Calculated properties

With optB88-vdW//r2SCAN+rVV10, we obtain for the reaction O-H* + Si2H6 → O-SiH3* + SiH4 on amorphous SiO2 with 4.1 OH per nm² (1.45 nm² cell) (remark: r2SCAN+rVV10 missed its lab check on barriers; a higher saddle may lie on the way; an unconfirmed saddle; one patch of a glass that a learned potential made; the slab has a lower form) an activation barrier (from the adsorbed state) of 1.92 eV and a transition-state energy (relative to the separated reactants) of 1.21 eV.

Calculations on the reaction SiH3Cl(g) → SiH2Cl* + H* (dissociative adsorption) at two bonded surface atoms (bare Si and bare Si) on otherwise hydrogen-terminated Si(110) surface (1.25 nm² supercell) with HSE06-D3(BJ)//r2SCAN+rVV10 with a ωB97M-V cluster correction (remark: r2SCAN+rVV10 missed its lab check on barriers) yield an activation barrier (from the adsorbed state) of 0.29 eV, a transition-state energy (relative to the separated reactants) of -0.18 eV, a reverse barrier of 2.26 eV and an overall barrier (largest rise from any state to a later one) of 0.29 eV.

With r2SCAN+rVV10, we obtain for the reaction C5H7O2* + H2 → Hacac + H* at a full inhibitor layer of acetylacetone (enol) (bound by Hacac + NH2* → C5H7O2* + NH3; 3.4 per nm²) on a-Si3N4 slab terminated by NH2 (4.3 nm⁻²) and NH (4.3 nm⁻²) (surface cell area 1.16 nm²) (remark: this method missed its lab check on layers' densities and losses; a higher saddle may lie on the way; its edge-sharing tetrahedra may be unusually reactive; one patch of a glass that a learned potential made; the slab has a lower form) an activation barrier (from the adsorbed state) of 2.02 eV and a transition-state energy (relative to the separated reactants) of 1.95 eV.

Calculations on the reaction Mo(C6H6)2 → Mo(C6H6)* + C6H6 at a full inhibitor layer of acetic acid (bound by AcOH + OH* → C2H3O2* + H2O; 5.4 per nm²), less one molecule per cell, on amorphous Al2O3 with 7.2 OH/nm² (surface cell area 1.11 nm²) with HSE06-D3(BJ)//r2SCAN+rVV10 (remark: not checked against measurements; a lower path may exist; an unconfirmed saddle; one patch of a glass that a learned potential made; the reference layer relaxed to a lower form; the slab has a lower form) yield an activation barrier (from the adsorbed state) of 1.82 eV.

With RPBE//r2SCAN+rVV10, we obtain for the reaction MoO2Br2 → MoOBr2* + O* on clean (0001) facet of Ru (surface cell area 1.01 nm²) (remark: r2SCAN+rVV10 missed its lab check on barriers; a higher saddle may lie on the way; a lower path may exist; a structure isn't fully relaxed; the adsorbed molecule has a nearly broken bond) an activation barrier (from the adsorbed state) of 1.33 eV.

Calculations on the reaction O-H* + Ru(C6H6)(chd) → O-Ru(C6H6)(chd·H)* (Ru(C6H6)(chd) = (benzene)(1,3-cyclohexadiene)ruthenium) on amorphous Ta2O5 with 4.7 OH/nm² (surface cell area 1.27 nm²) with optB88-vdW//r2SCAN+rVV10 (remark: r2SCAN+rVV10 missed its lab check on barriers; a lower path may exist; one patch of a glass that a learned potential made; the slab has a lower form) yield an activation barrier (from the adsorbed state) of 0.60 eV and a transition-state energy (relative to the separated reactants) of -0.79 eV.

Calculations on the ligand transfer F* + SiCl4 → Cl* + SiFCl3, which hands Cl to a top Ga atom (originally bonded to 3 F and 2 O; already with 2 Cl in place of as many F) on (010) surface of fluorinated β-Ga2O3, 11.6 F atoms/nm² (1.37 nm² supercell) with HSE06-D3(BJ)//r2SCAN+rVV10 (remark: r2SCAN+rVV10 missed its lab check on barriers; the surface is metastable, as it has a lower form) yield an activation barrier (from the adsorbed state) of 2.18 eV, a transition-state energy (relative to the separated reactants) of 1.52 eV and an overall barrier (largest rise from any state to a later one, desorption included) of 2.18 eV.

Calculations on the reaction Br* + H* → HBr(g) (recombinative desorption) at two bonded surface atoms (Si-Br and Ge-H) on otherwise H-covered Si(110) (1.25 nm² cell) with rev-vdW-DF2//r2SCAN+rVV10 (remark: r2SCAN+rVV10 missed its lab check on barriers) yield an activation barrier of 2.11 eV, a reverse barrier (from the adsorbed products) of 0.02 eV and an overall barrier (largest rise from any state to a later one, desorption included) of 2.40 eV.

With RPBE//r2SCAN+rVV10, we obtain for the reaction Be (adatom) + In (top layer) → Be (top layer) + In (adatom) (an adatom's exchange into the top layer) on InAs(110) surface without adsorbates (1.57 nm² supercell) (remark: not checked against measurements) an activation barrier of 0.18 eV and a reverse barrier of 1.85 eV.

Calculations on the reaction AsH3(g) → AsH2* + H* (dissociative adsorption; AsH2 goes to the Ge atom and H to the Sn atom) at the two atoms of one dimer (bare Ge and bare Sn) on clean Ge(001)-2×1 (2.56 nm² cell) with r2SCAN+rVV10 (remark: this method missed its lab check on barriers) yield an activation barrier (from the adsorbed state) of 0.90 eV, a transition-state energy (relative to the separated reactants) of 0.03 eV and a reverse barrier of 1.42 eV.

Calculations on the etch step CH3F(g) → CH3 (on 1 Pd) + F (on 3 Pd) (CH3F breaking its C-F bond) on (111)-oriented palladium with a clean surface (1.05 nm² supercell) with r2SCAN+rVV10 (remark: not checked against measurements; r2SCAN+rVV10's magnetism here may be an artefact) yield an activation barrier (from the adsorbed state) of 1.60 eV, a transition-state energy (relative to the separated reactants) of 1.25 eV, a reverse barrier of 1.57 eV and an overall barrier (largest rise from any state to a later one) of 1.60 eV.

Calculations on the reaction N-H* + HfCl4 → N-HfCl3* + HCl on (3 NH2 + 1 NH3) per 4 top Al atoms on AlN(0001) (surface cell area 1.00 nm²) with ωB97M-V//r2SCAN+rVV10 (remark: r2SCAN+rVV10 missed its lab check on barriers; the polar slab has an unscreened field) yield an activation barrier (from the adsorbed state) of 1.21 eV and a transition-state energy (relative to the separated reactants) of -0.71 eV.

Calculations on the reaction SiH3Cl(g) → SiH3* + Cl* (dissociative adsorption) at two neighbouring top atoms (bare Si and bare Si) on otherwise H-covered 4H-SiC(0001) (0.98 nm² cell) with rev-vdW-DF2//r2SCAN+rVV10 (remark: r2SCAN+rVV10 missed its lab check on barriers; a spin crossing wasn't calculated; its electronic state is in doubt) yield an activation barrier (from the adsorbed state) of 0.01 eV, a transition-state energy (relative to the separated reactants) of -0.27 eV, a reverse barrier of 2.92 eV and an overall barrier (largest rise from any state to a later one) of 0.01 eV.

With r2SCAN+rVV10, we obtain for the reaction SiH2Cl2(g) → SiH2Cl* + Cl* (dissociative adsorption; SiH2Cl goes to the Si atom and Cl to the Sb atom) at the two atoms of one dimer (bare Si and bare Sb) on otherwise H-terminated Si(001)-(2×1) (2.36 nm² supercell) (remark: this method missed its lab check on barriers; other bonds change too; the surface rearranged as it relaxed) an activation barrier (from the start of the path) of 0.97 eV, a transition-state energy (relative to the separated reactants) of 0.63 eV, a reverse barrier of 0.68 eV and an overall barrier (largest rise from any state to a later one) of 0.97 eV.

With r2SCAN+rVV10, we obtain for the etch step (*Ge)2GeF2 + HF(g) → (*Ge)GeF3 + *GeH (HF breaking the Ge-Ge back bond; once the site has reacted with 1 F2) on (100) germanium with a 2×1 dimer reconstruction and every dimer atom singly F-terminated (cell area 1.28 nm²) (remark: this method missed its lab check on barriers) an activation barrier (from the adsorbed state) of 1.76 eV, a transition-state energy (relative to the separated reactants) of 1.19 eV and a reverse barrier of 1.22 eV.